Calculated properties

Task: estimate the rev-vdW-DF2 result for Mo(NH₂)Br₃ bound to the (001) face of β-Mo₂N terminated by both molybdenum and nitrogen.
Answer: minimum Mo(ads)-Mo(surf) bond distance 2.85 Å, nearest-neighbour Br_ads–Mo_surf distance 2.63 Å, nearest-neighbour N_ads–Mo_surf distance 2.14 Å, longest molybdenum-bromine bond length in the adsorbate 2.60 Å, d(Mo–N) in the adsorbate 2.09 Å and d(N–H) in the adsorbate 1.03 Å

Task: estimate the rev-vdW-DF2 result for adsorbed MoO₂(acac) on the molybdenum (321) surface (acac: acetylacetonate).
Answer: minimum Mo(ads)-Mo(surf) bond distance 2.63 Å, nearest-neighbour C_ads–Mo_surf distance 2.27 Å, nearest-neighbour O_ads–Mo_surf distance 1.99 Å, nearest-neighbour H_ads–Mo_surf distance 2.08 Å, largest C-C bond length inside the adsorbate 1.51 Å and longest molybdenum-oxygen bond length in the adsorbate 2.15 Å

Q: What does rev-vdW-DF2 give for MoF4 adsorbed on Si-terminated tetragonal MoSi2(112) (remark: some starts fell apart, so it may be short-lived)?
A: The minimum Mo(ads)-Mo(surf) bond distance is 2.68 Å, the nearest-neighbour Mo_ads–Si_surf distance is 2.82 Å, the nearest-neighbour F_ads–Si_surf distance is 1.74 Å and the longest molybdenum-fluorine bond length in the adsorbate is 2.17 Å.